crystal & space group & case & functional & proportion of lattice thermal conductivity due to interband phonon tunnelling at 300 K (Boltzmann transport, machine-learned interatomic potential) [%] & MLIP-BTE ratio of four-phonon to total scattering for heat-conducting modes at T = 300 K [%] & mean free path above which phonons carry half of the heat at 300 K (Boltzmann transport, machine-learned potential) [nm] & phonon thermal conductivity along a at 300 K from the BTE with MLIP force constants [W m⁻¹ K⁻¹] & κ$_L$ along b at 300 K (BTE, MLIP) [W m⁻¹ K⁻¹] & lattice contribution to the c-axis thermal conductivity at 300 K from Boltzmann transport theory with a machine learning potential (MLP) [W m⁻¹ K⁻¹] & lab value \\
\hline
BeNb$_2$O$_4$ & P6$_3$/mmc & temperature: 300 & Boltzmann equation in PET-MAD, on a structure that the potential relaxed and DFT didn't & 2.78 & 4.0 & 57.0 & 20.19 & 20.19 & 13.47 & - \\
lithium chromium oxide (LiCrO$_2$) & R-3m & temperature: 300 & Boltzmann equation in PET-OMat, on a structure that the potential relaxed and DFT didn't & 4.39 & 24.1 & 8.8 & 10.12 & 10.12 & 3.54 & - \\
BaFePtRhO$_6$ & P312 & temperature: 300 & Boltzmann equation in PET-OMat, on a structure that the potential relaxed and DFT didn't & 6.20 & 5.2 & 8.2 & 4.50 & 4.50 & 1.23 & - \\
BeAl2O4 & Fd-3m & temperature: 300 & Boltzmann equation in PET-MAD, on a structure that the potential relaxed and DFT didn't & 2.60 & 2.9 & 59.4 & 41.64 & 41.64 & 41.64 & BeAl2O4 (Pnma): thermal conductivity 23 W/(m K) (single crystal, undoped); BeAl2O4 (olivine, Pnma): thermal conductivity 0.23 W/(cm K) (single crystal) \\
Ag$_2$HgSiTe$_4$ & I-42m & temperature: 300 & Boltzmann equation in PET-MAD, on a structure that the potential relaxed and DFT didn't & 9.34 & 28.3 & 68.1 & 0.82 & 0.82 & 0.91 & - \\
ordered Cd$_{0.5}$Zn$_{0.5}$P$_2$ & P2$_1$2$_1$2$_1$ & temperature: 300 & Boltzmann equation in PET-MAD, on a structure that the potential relaxed and DFT didn't & 1.31 & 6.9 & 215.0 & 7.58 & 6.85 & 7.36 & - \\
MgVO3 & Cmcm & temperature: 300 & Boltzmann equation in PET-OMat, on a structure that the potential relaxed and DFT didn't & 2.90 & 20.0 & 48.3 & 10.81 & 10.65 & 10.99 & - \\
AgCuInGaTe$_4$ & I-4 & temperature: 300 & Boltzmann equation in PET-MAD, on a structure that the potential relaxed and DFT didn't & 1.89 & 17.2 & 102.3 & 3.61 & 3.61 & 3.35 & - \\
zinc germanium nitride (ZnGeN$_2$) & Pmc2$_1$ & temperature: 300, grain: 20 & Boltzmann equation in PET-MAD, on a structure that the potential relaxed and DFT didn't & 0.16 & 3.9 & 442.1 & 83.11 & 67.00 & 76.02 & - \\
KFePtO$_4$ & P2/m & temperature: 300 & Boltzmann equation in PET-OMat, on a structure that the potential relaxed and DFT didn't & 1.85 & 6.3 & 25.6 & 7.71 & 16.75 & 2.51 & - \\
BaFe$_2$Ir$_2$Sb$_{12}$ & C2/m & temperature: 300, grain: 50 & Boltzmann equation in PET-MAD, on a structure that the potential relaxed and DFT didn't & 1.27 & 5.3 & 119.2 & 9.57 & 9.59 & 9.70 & - \\
NbSbO$_5$ & C2 & temperature: 300 & Boltzmann equation in PET-MAD, on a structure that the potential relaxed and DFT didn't & 3.00 & 3.0 & 46.7 & 8.55 & 11.07 & 12.62 & - \\
LiGaGe$_2$N$_4$ & I-4 & temperature: 300 & Boltzmann equation in PET-MAD, on a structure that the potential relaxed and DFT didn't & 0.13 & 2.0 & 205.2 & 66.31 & 66.31 & 75.88 & - \\
CaPd$_3$O$_4$ & Pm-3n & temperature: 300 & Boltzmann equation in PET-MAD, on a structure that the potential relaxed and DFT didn't & 4.16 & 9.5 & 33.8 & 11.14 & 11.14 & 11.14 & - \\
MgSnB$_2$O$_6$ & R-3 & temperature: 300 & Boltzmann equation in PET-MAD, on a structure that the potential relaxed and DFT didn't & 2.01 & 3.5 & 51.2 & 14.93 & 14.93 & 11.61 & - \\
RbRaYWO$_6$ & F-43m & temperature: 300 & Boltzmann equation in PET-MAD, on a structure that the potential relaxed and DFT didn't & 7.30 & 6.7 & 12.7 & 2.98 & 2.98 & 2.98 & - \\